Simulation summary

When a neutral Si antisite on the C site (Si(C)) (site 2 of 4) in ZrSi5C6 in R3 (24-atom host supercell) is calculated with GGA-PBE, the computed maximum bandgap in the neighbourhood of the Fermi energy is 0.871 eV and the computed occupied-unoccupied gap is 0.871 eV.

We ran HSE on the (010) face of Hg2ZnTe3 in Imm2 (film thickness 6.9 Å) and found that its ionisation energy is 5.47 eV.

We ran GGA-PBEsol on the (110) face of Ti2GaAl in Pmmm (film thickness 4.6 Å) and found that its workfunction is 4.45 eV.

We ran DFT-LDA on the (001) surface of Nb3N5 in Cmcm (5.2 Å film) (remark: doubtful: it includes the strain energy of another functional's geometry) and found that its specific surface energy is 2.09 J m⁻².

We ran PBE0@PBE on 2H-MoTe2 in P63/mmc and found that its computed bandgap is 1.71 eV. Measurements on MoTe2 (P63/mmc) find a band gap of 1.0 eV (single crystal, resistivity versus temperature).

We ran DFT-LDA on the (100) surface of TiMo3CN in Imm2 (8.5 Å film) (remark: doubtful: it includes the strain energy of another functional's geometry) and found that its specific surface energy is 2.63 J m⁻².

When a free-standing 2D crystal of VS2 in P-3m1 (2 ML) is calculated with PW91, the workfunction is 5.45 eV.

We ran HSE06@PBE on the (010) face of CaMgF4 in Cmmm (film thickness 7.1 Å) and found that its ionisation energy is 10.38 eV.